Computed values

Y6Zn5Al (Cmmm, No. 65), neutral Zn-site vacancy (VZn) (site 3 of 3), 36-atom cell
functional: BEEF-vdW
electronic DOS in a window of about ±0.4 eV centered on the Fermi energy: 0.880 states/eV per atom

Rh4Co6NiRu (P-1, No. 2)
functional: SevenNet-l3i5 (machine-learned potential)
cell volume per atom: 12 Å^3/atom

Sn4S6SeTe (P3m1), neutral Se-on-Sn antisite (site 4 of 4), 36-atom cell, from the pure elements
functional: rVV10
ΔEf: 2.1 eV

LaZnPO (P4/nmm, No. 129), (101) slab, 3.6 Å film
functional: HSE06
IP: 4.3 eV

Sb2CrS6 (P-1)
functional: rVV10
remark: doubtful: the average over energy may be far from the value at the Fermi level itself, and can even change the other way
degree of spin polarisation around EF: -9.80 %

Y2Ru3RhSi4 (P-4m2, No. 115)
functional: r²SCAN+SOC
electronic DOS in a window of about ±0.4 eV centered on the Fermi energy: 0.410 states/eV per atom

MgBiS2Br, (100) film, about 13 Å thick (on the ordered crystal's own axes), with La for the outermost Bi
functional: r2SCAN
calculated Eg^dir: 2.008 eV

IrO2 (Pa-3, No. 205)
functional: TM
electronic DOS in a window of about ±0.4 eV centered on the Fermi energy: 0.621 states/eV per atom

SbVS4 (C2/m)
functional: HSE03
net magnetization: 0.3 μ_B/atom

Hf2ZnC (R-3m, No. 166), (11-20) slab, 8.1 Å film
functional: PBEsol
vacuum work function: 3.3 eV

KAuO2 (Cmcm, No. 63), (100) slab, 10.8 Å film
functional: r²SCAN+D4
specific surface energy: 0.3 J/m2

Sr3Ta4O12 (Im-3, No. 204), neutral Ta-site vacancy (VTa), 38-atom cell, from the pure elements
functional: r2SCAN
ΔEf: 6.3 eV